DFT results

PBE+D3(BJ) gives a (110)-oriented surface of ordered In0.5Ga0.5P (Pmn2_1, orthorhombic) (3.6 Å thick film) an E_vac − E_VBM of 4.69 eV.
GGA-PBEsol gives a (100)-oriented surface of ordered Ga0.25Al0.75N (Pmn2_1, orthorhombic) (6.3 Å thick film) an E_vac − E_VBM of 5.90 eV.
HSE06 hybrid DFT gives a sheet of Hf4PtS8Se2 an E_vac − E_VBM of 6.49 eV.
revTPSS predicts that a (100) film of indium aluminum nitride In2AlN3 (around 10 Å in thickness, indices relative to the ordered structure's axes, outermost In exchanged for Sb) has an E_vac − E_VBM of 5.07 eV.
DFT-LDA gives a (010)-oriented surface of ordered Ge0.5Sn0.5O2 (Cmmm, orthorhombic) (6.6 Å thick film) an E_vac − E_VBM of 8.02 eV.
r2SCAN meta-GGA gives the (100) surface of Sn3Si2CGe4 (Imm2) (4.0 Å film) an E_vac − E_VBM of 4.81 eV.
HSE06@PBE gives a (110)-oriented surface of indium gallium phosphide InGa2P3 (Cmc2_1, orthorhombic) (11.7 Å thick film) an E_vac − E_VBM of 5.73 eV.
GGA-PBEsol gives a (001)-oriented surface of ordered Sn0.25Ge0.75 (C2/m, monoclinic) (7.1 Å layer with hydrogen surface passivation) an E_vac − E_VBM of 4.64 eV.
GGA-PBEsol gives a (11-20)-oriented surface of lanthanum silver zinc arsenide LaAgZnAs2 (P3m1, trigonal) (4.3 Å thick film) an E_vac − E_VBM of 4.02 eV.
r2SCAN meta-GGA predicts that the (001) surface of rutile ZnF2 (P42/mnm) (7.8 Å film) has an E_vac − E_VBM of 7.70 eV.
GGA-PBEsol predicts that a (100)-oriented surface of In3P2As (I-4m2, tetragonal) (8.4 Å thick film) has an E_vac − E_VBM of 5.09 eV.
optB88-vdW predicts that a sheet of ordered In0.5Ga0.5Se (R3m, rhombohedral) (2-layer-thick film) (remark: doubtful) has an E_vac − E_VBM of 5.87 eV.